Calculated properties

Calculations on Rb2KTcO4 (space group I-4) (at 5 GPa) with r²SCAN yield a unit-cell edge length a of 6.303 Å, a lattice constant c of 7.135 Å, a ρ of 4.358 g/cc, an average nearest-neighbor distance ⟨dNN⟩ of 2.127 Å, a minimum first-shell coordination distance d_min of Rb of 2.676 Å and a largest Rb–ligand distance in the first coordination shell of 2.793 Å.